Computed values

## Zn5Ni5Sr2 (space group Cmmm, #65)
r2SCAN results
net magnetic moment μ: 0.00 μB per atom

## Ta3BiO9 (space group P21/m, #11)
HSE06 results
calculated band-gap energy: 4.28 eV

## hafnium mononitride (10-11) (space group P63/mmc, #194)
r2SCAN results
WF: 3.15 eV
measured: HfN (Fm-3m): work function = 3.7 eV

## Cu4CaP2 (10-14) (space group R-3m, #166)
r2SCAN results
WF: 3.84 eV

## La7Nb3W4O30 (space group P-1)
HSE06 results
formation energy per atom: -3.01 eV/atom

## orthorhombic indium orthovanadate
ensemble Monte Carlo (on r2SCAN's valleys corrected by HSE06) results
maximum electron drift velocity: 0.62 10⁷ cm/s
field strength at which the electron drift velocity rises to 90% of its maximum: 1200 kV/cm
μ_e along the field (Monte Carlo): 14 cm²/(V s)
average energy per electron in an electric field of 300 kV/cm: 0.060 eV
electron ⟨v⟩ over the first 50 nm travelled at F = 300 kV/cm: 0.30 10⁷ cm/s
electron drift velocity at 300 kV/cm: 0.30 10⁷ cm/s

## Rb2OsO5 (space group I4mm)
r2SCAN results
average volume per atom: 20.2 Å³/atom

## HfCaN2 (space group R-3m, #166)
perturbation theory (r2SCAN) results
ε_inf specified in the AMSET settings: 8.1